## Ag2RbAsS4 (I-42m)
r²SCAN results
electronic permittivity by r2SCAN: 5.74

## ThCu2Ba2Se5 (C2/m)
r²SCAN results
electronic permittivity by r2SCAN: 6.87

## PKU-5 (Al4B6O15)
r²SCAN results
electronic permittivity by r2SCAN: 2.59

## In2Zn8O11 (Immm)
r²SCAN results
electronic permittivity by r2SCAN: 4.48

## Be4Zn3O7 (P2_1)
r²SCAN results
electronic permittivity by r2SCAN: 3.46

## chalcopyrite BeGeAs2
r²SCAN results
electronic permittivity by r2SCAN: 11.08

## Al2O2(TeO3) (P-1)
r²SCAN results
electronic permittivity by r2SCAN: 3.70

## ZnCd2HgTe4 (P-4m2)
r²SCAN results
electronic permittivity by r2SCAN: 8.87